compound, symmetry, method, real part of the dielectric function at 633 nm, absorptive part ε2 of the complex permittivity for 633 nm light
PdIr₄La₂Ge₃, "P4̄m2, No. 115", r2SCAN, 0.11, 19
Er₅Si₃, "P6₃/mcm, No. 193", r2SCAN, 3.6, 19
Sn₃Co₂La₇, "Cmmm, No. 65", r2SCAN, 2.3, 20
CoTaY, "P4/nmm, No. 129", r2SCAN, 5.8, 21
PdNiBa₂N, "P4/mmm, No. 123", r2SCAN, 5.3, 13
CsCl-type RhTi, -, r2SCAN, 6.2, 11
In₂Pd₂NiMg₅, "P4/mbm, No. 127", r2SCAN, -20, 18
Hf3In4, P4/mbm, r2SCAN, 6.1, 25
Ga₃PtLa₄, "Pmm2, No. 25", r2SCAN, -2.6, 20
RuMg₂La₂, "I4/mmm, No. 139", r2SCAN, -6.7, 22
Ag₅ScLa₄, "P4/mmm, No. 123", r2SCAN, -3.8, 10
ZnSc₆Sb₂, "P6̄2m, No. 189", r2SCAN, 0.74, 13
KGe2Cl6, C2/m, r2SCAN+rVV10, 1.1, 0.12
ZnAu₃Cu₁₂, "P4/mmm, No. 123", r2SCAN, -11, 7.1
CrHo₃B₇, "Cmcm, No. 63", r2SCAN, 7.7, 14
Be₁₂Co, "I4/mmm, No. 139", r2SCAN, 3.7, 19
InPtEr, "P6̄2m, No. 189", r2SCAN, 5.1, 17
YNi4P2, R-3m, r2SCAN, -2.2, 12
Al₄IrRh₃, "Pmmm, No. 47", r2SCAN, 1.4, 14
ZrIr2Pd, P4/mmm, r2SCAN, 8.9, 20
IrNiSc₂, "P4/mmm, No. 123", r2SCAN, -3.4, 8.7
AgRh₃La₂As₄, "P4̄m2, No. 115", r2SCAN, 1.2, 10
Ga₄IrZr, "Cmcm, No. 63", r2SCAN, 3.8, 27
WTi, "P4/nmm, No. 129", r2SCAN, 2.8, 26
Zn₂Pt₈W, "C2/m, No. 12", r2SCAN, 1.0, 40
YNiSn4, Cmmm, r2SCAN, -5.8, 24
GaZnPt₂Sr, "I4̄m2, No. 119", r2SCAN, -5.7, 13
Rh₃MgB, "P6₃/mmc, No. 194", r2SCAN, -2.3, 32
Pd₃S, "I4̄, No. 82", r2SCAN, -1.1, 19
Pt₂BaGe₂, "C2/m, No. 12", r2SCAN, 4.7, 19
NiCaGeH, "P4/nmm, No. 129", r2SCAN, -2.4, 10
hexagonal GaPtMn, "P6₃/mmc, No. 194", r2SCAN, -2.4, 15